crystal; space group; functional; result
Sc2Ni3Pt3; Pmmm; r²SCAN; net spin moment 0.16 Bohr magnetons per atom
Ba3Au2Zn3; Cmcm; r²SCAN; "absorption cross section per unit volume of a small sphere in water from 400 to 700 nm 38 μm²/μm³; absorption cross section per unit volume of a small sphere in water from 700 to 1350 nm 5.6 μm²/μm³"
CuBS2; I-42d; r2SCAN shifted to the HSE06 gap; "static index of refraction (electronic only) 2.68; electronic part of the relative permittivity (ε_el) 7.17; index of refraction n for 589 nm light 2.82; static electronic birefringence 0.035; birefringence (λ = 589 nm) 0.038; Abbe value 15"
HfGeTe3; Pnma; r2SCAN+rVV10; conduction-band effective mass 0.39 m0